Simulation summary

Formula	System	Theory	Remark	Result
O vacancy close to the SiO2/GaN interface for the two polar orientations of GaN	3.0 Å into the amorphous SiO2 from interface 1, the Ga face, (0001), of GaN against SiO2, total charge +1, reaction: Si-H-Si → Si-Si + H on a nearby anion	DFT-r2SCAN	one path at one site in one model; the products have a lower arrangement; only H's modes are counted; not checked against measurements	forward-barrier shift from zero-point motion with hydrogen -0.089 eV; forward-barrier shift from zero-point motion with deuterium -0.063 eV; zero-point correction to the reverse barrier with hydrogen -0.162 eV; change in reverse barrier height due to zero-point energy, D case -0.115 eV; ΔZPE of reaction for H 0.073 eV; change in reaction energy due to zero-point energy, deuterated 0.052 eV
the reaction AlH2(Me-amd)* → AlH2* + Me-amd* on Cu(111)	Me-amd: N,N'-dimethylacetamidinate	rev-vdW-DF2	DFT didn't follow the whole path	ΔE_ZPE‡ for the forward reaction -0.05 eV
SiO2 on Si0.5Ge0.5(001) strained to Si	Si dangling bond (backed by two Si and one Ge, a centre of the Pb family) near the interface, 0.9 Å into the Si0.5Ge0.5 from interface 1, total charge -1, reaction: Si-H + H in a bond of the channel → bare Si + H2	DFT-r2SCAN	one path at one site in one model; the bonds that change differ from those named; the products have a lower arrangement; only H's modes are counted; the same calculation in HSE06 missed its lab check	forward-barrier shift from zero-point motion with hydrogen -0.105 eV; forward-barrier shift from zero-point motion with deuterium -0.074 eV; zero-point correction to the reverse barrier with hydrogen -0.055 eV; change in reverse barrier height due to zero-point energy, D case -0.039 eV; ΔZPE of reaction for H -0.050 eV; change in reaction energy due to zero-point energy, deuterated -0.035 eV
V_O near the SiO2/Si(110) interface	0.1 Å into the Si from interface 1, total charge 0, reaction: Si-Si + H2 → Si-H + H-Si	DFT-r2SCAN	one path at one site in one model; only H's modes are counted; not checked against measurements	forward-barrier shift from zero-point motion with hydrogen 0.032 eV; forward-barrier shift from zero-point motion with deuterium 0.022 eV; zero-point correction to the reverse barrier with hydrogen -0.070 eV; change in reverse barrier height due to zero-point energy, D case -0.050 eV; ΔZPE of reaction for H 0.102 eV; change in reaction energy due to zero-point energy, deuterated 0.072 eV
V_O near the HfO2/Si(001) interface	6.5 Å into the amorphous HfO2 from interface 1, the upper (001) face of Si against HfO2, total charge 0, reaction: the O vacancy + H2 → 2 H on its cations	DFT-r2SCAN	one path at one site in one model; the start was held apart, and is no minimum; the H2 is bound to the site; a doubtful saddle; no saddle lies above both ends; only H's modes are counted; not checked against measurements	forward-barrier shift from zero-point motion with hydrogen 0.000 eV; forward-barrier shift from zero-point motion with deuterium 0.000 eV; zero-point correction to the reverse barrier with hydrogen -0.049 eV; change in reverse barrier height due to zero-point energy, D case -0.035 eV; ΔZPE of reaction for H 0.049 eV; change in reaction energy due to zero-point energy, deuterated 0.035 eV